Computed values

Task: estimate the DFT-LDA result for a free-standing 2D crystal of Ge1 S1 Se1 in #156 (number of layers: 2) (remark: doubtful).
Answer: vacuum work function 5.67 eV

Task: estimate the DFT-LDA result for the (11-20) surface of NbVC in P3m1 (6.0 Å film).
Answer: vacuum work function 3.70 eV

Q: What does DFT (PBEsol) give for a thin (11-20)-oriented layer of tantalum boride (TaB₂) (ca. 9 Å thick, outermost tantalum exchanged for niobium)?
A: The vacuum work function is 4.70 eV.

Q: What does DFT (PBE) give for the (11-20) surface of tantalum vanadium carbide (TaVC) in #156 (6.1 Å thick layer)?
A: The vacuum work function is 3.58 eV.

Task: estimate the DFT (PBE) result for a sheet of NbWTe4 (under +3% of biaxial strain in its plane).
Answer: vacuum work function 4.96 eV

Task: estimate the DFT (PBE) result for the (100) surface of intermetallic VCrPt₄ in #12 (12.6 Å thick layer) (remark: not the ground state).
Answer: vacuum work function 5.01 eV

Task: estimate the optB86b-vdW result for the (110) surface of intermetallic LiIn in #221 (9.4 Å thick layer).
Answer: vacuum work function 3.56 eV

Q: What does DFT (PBE) give for the (100) surface of intermetallic TiTa₂W₃ in #10 (11.2 Å thick layer)?
A: The vacuum work function is 3.81 eV.